First-principles data

amorphous Hf51La49 oxide by r²SCAN+rVV10 (remark: a learned potential made the glass; this method failed its lab check; its conductivities tend to be low) → Allen-Feldman thermal conductivity (600 K) 0.864 W/(m K)
glassy Ge$_{40}$Te$_{43}$S$_{17}$ (at.%) by r²SCAN+rVV10 (remark: a learned potential made the glass; its conductivities tend to be high) → Cahill-Pohl minimum thermal conductivity at 300 K 0.30 W/(m K), Cahill-Pohl minimum thermal conductivity at high temperature 0.30 W/(m K), longitudinal speed of sound 2.51 km/s, transverse speed of sound 1.38 km/s
glassy HfO$_2$–SrO–ZrO$_2$ (51 mol% HfO$_2$, 30 mol% SrO, 19 mol% ZrO$_2$) by r²SCAN+rVV10 (remark: a learned potential made the glass; this method failed its lab check; its conductivities tend to be low) → Allen-Feldman thermal conductivity (100 K) 0.387 W/(m K), Allen-Feldman thermal conductivity (150 K) 0.515 W/(m K), Allen-Feldman thermal conductivity (200 K) 0.606 W/(m K), Allen-Feldman thermal conductivity (250 K) 0.671 W/(m K), Allen-Feldman thermal conductivity (400 K) 0.772 W/(m K), Allen-Feldman thermal conductivity (500 K) 0.803 W/(m K)
glassy C$_{57}$H$_{43}$ (ρ = 2.481 g/cm³) by r²SCAN+rVV10 (remark: a learned potential made the glass) → Young's modulus 411.093 GPa, mean coordination 3.811, mean bond length 1.501 Å, formation energy 0.231 eV/atom, pressure 30.814 GPa